DFT results

With HSE06, we obtain for perovskite ScCrO3 (remark: not the ground state) a calculated bandgap of 4.17 eV. Calculations on the (110) surface of iron germanide Fe4Ge (space group I4/m) (4.4 Å slab) with HSE06 yield a calculated bandgap of 0.00 eV. Calculations on a (100) slab of BaRh2GeP (~8 Å thick, outermost Rh replaced by Ir) with HSE06 yield a calculated bandgap of 0.00 eV. With LDA, we obtain for the (10-10) surface of CdGa2HfO6 (space group P-3m1) (11.9 Å film) a calculated bandgap of 1.23 eV. With GW (G0W0@PBE), we obtain for the scandium chloride ScCl3 (space group R-3) a calculated bandgap of 6.42 eV. Measurements on bulk Po (Pm-3m) find a band gap of 0 eV (metallic, no gap). Calculations on the (311) surface of Po (space group Pm-3m) (8.0 Å film) with HSE12 yield a calculated bandgap of 0.00 eV. Calculations on the (001) surface of Y-Ir-Sn compound YIrSn (space group Pnma) (8.0 Å slab) with HSE12s yield a calculated bandgap of 0.00 eV. With rev-vdW-DF2, we obtain for Ga2AlInTe2S2 (space group Cm) a calculated bandgap of 0.69 eV.